First-principles data

Sc₂NiAl₄Ge₂ (#139), (1 0 1) surface plane, 7.8 Å thick film / vdW-DF3-opt1 (remark: doubtful: it includes the strain energy of another functional's geometry) / surface energy σ 1.45 J/m2
Zn₃PbS₄ (#221) / DFT-PBEsol / θD from elastic constants 332.6 K
Ta₃NbS₈ (#160) / r2SCAN+D3(BJ) (remark: doubtful: the cells may differ in a second way, such as a distortion that only some of them made, so their differences needn't come from the stated change) / density of states N(E) averaged over approximately EF ± 0.4 eV 0.571 states/eV per atom / mixing enthalpy with respect to R3m TaS₂ and R3m NbS₂ -5.243 meV atom⁻¹
InGa₃N₂As₂ (#160), (11-20) surface plane, 9.1 Å thick film / DFT-PBEsol / electron affinity (EA) 4.46 eV
IrGe₄ (#152), Mg-for-Ge substitution (site 2 of 3), 1-in-24 replacement / rev-vdW-DF2 (remark: doubtful: it includes the strain energy of another functional's geometry) / ΔE_sub 0.29 eV
Hf₃S₅Te (#157) / rVV10 / conduction-band effective mass 0.59 m_0
Li₂CaAg₂P₂ (#166), (10-11) surface plane, 7.3 Å thick film / DFT-HSE06 / calculated energy band gap 0.96 eV
Cs₂MoO₂S₂ (#15), (0 0 1) surface plane, 8.7 Å thick film / SG4 / valence band maximum below the vacuum level 5.40 eV
Mn3Ni (P63/mmc) / mBEEF / density of states N(E) averaged over approximately EF ± 0.2 eV 0.613 states/eV per atom
CoSI (#12), nanosheet, 2-layer / GW (G0W0 from PBEsol) / calculated Eg^dir 1.016 eV
BaPdAg₂ (#166), (11-20) surface plane, 4.6 Å thick film / DFT-r2SCAN / surface energy σ 0.74 J/m2
MgPd3P (P21/m), (010) surface, 7.8 Å film / HSE12s / calculated energy band gap 0.00 eV
Sc₂SnN (#166) / DFT-PBEsol / bulk modulus B 116 GPa
WTi₂Si₂C₅ (#160), B-for-C substitution (site 3 of 5), 1-in-20 replacement / DFT-PBEsol / ΔE_sub 1.78 eV
epsilon-FeSi (P213), Ag substituting for Fe, 1 in 32 / DFT-r2SCAN / total magnetic moment per cell 31 μ_B / maximum local spin moment 1.788 μ_B
Ru16SiGe (C2/m) / MACE-MPA-0 (machine-learned potential) / VRH shear modulus G 127.3 GPa / polycrystalline Young's modulus (Hill) 328.3 GPa / frequency of the highest optical mode at Γ in the computed cell 213.2 cm^-1 / mixing enthalpy with respect to I4/mmm Ru₈Ge and I4/mmm Ru₈Si 0.905 meV atom⁻¹ / Poisson's ratio (Voigt–Reuss–Hill average) 0.290 / polycrystalline longitudinal elastic wave velocity vl 6.156 km s⁻¹
Cs₂HfCl₄Br₂ (#12), (0 1 0) surface plane, 14.7 Å thick film / PET-MAD-S 1.6 (machine-learned potential) / surface energy σ 0.19 J/m2
Cs4Au2AsBi (Amm2), neutral As vacancy, 32-atom cell, from the pure elements / DFT-PBEsol / formation enthalpy 2.27 eV
Mg₂YSi₂ (#10) / DFT-r2SCAN / a-axis lattice constant 4.179 Å / unit-cell edge length b 4.165 Å / c 5.772 Å
CaCrO₃ (#62), (0 0 1) surface plane, 7.8 Å thick film / DFT-r2SCAN (remark: not the ground state) / surface energy σ 1.14 J/m2
HfPtGe (#62) / DFT-r2SCAN / formation energy -0.96 eV atom⁻¹
CaHgBr2 (R-3m), (11-20) surface, 18.7 Å film / rev-vdW-DF2 (remark: doubtful: it includes the strain energy of another functional's geometry) / surface energy σ 0.36 J/m2
Ba₄MnTaO₈ (#65) / DFT-PBEsol / maximum local spin moment 3.558 μ_B
ZrIr₂Pd (#123), neutral vacancy on the Pd sublattice, 32-atom supercell, referenced to the pure elements / r2SCAN-L (remark: doubtful: it includes the strain energy of another functional's geometry) / formation enthalpy 2.21 eV
Sc₃Ge₂ (#148), neutral vacancy on the Sc sublattice (13-fold site), Sc-rich environment, 30 atoms per supercell / SevenNet-l3i5 (machine-learned potential) / formation enthalpy 2.38 eV
Ti₆O (#12), P-for-O substitution, 1-in-4 replacement / OFR2 (remark: doubtful: it includes the strain energy of another functional's geometry) / ΔE_sub 4.98 eV
BaGeP2 (I-42d) / DFT-r2SCAN / atomic volume 26.0 Å3/atom
Ag₂Cu₃Al (#10), (1 1 0) surface plane, 9.4 Å thick film / DFT-r2SCAN / mean distance to the closest neighbouring atom 2.543 Å / extent of the slab's atomic coordinates along the surface normal 8.413 Å / minimum nearest-neighbour distance 2.465 Å
B2 PdAl (#221), Au-for-Pd substitution, 1-in-16 replacement / DFT-r2SCAN / ΔE_sub 1.11 eV
Rb₂TiF₅ (#71), (0 1 0) surface plane, 12.6 Å thick film / DFT-HSE06 (remark: doubtful) / electron affinity (EA) 2.46 eV
tetragonal SrCuO₂, As-for-Cu substitution, 1-in-8 replacement / DFT-PBEsol / density of states N(E) averaged over approximately EF ± 0.4 eV 0.196 states/eV per atom
Hf₂Zr₄Sn₂Ge (#38) / SevenNet-0 (machine-learned potential) / bulk modulus B 104 GPa